{"compound": "CdSeTeZn", "space_group": "#160", "method": "r2SCAN+rVV10", "shear modulus [GPa]": 19, "modulus of elasticity in tension [GPa]": 51}
{"compound": "LuScSe2", "space_group": "#123", "method": "GGA-PBEsol", "shear modulus [GPa]": 39, "modulus of elasticity in tension [GPa]": 103}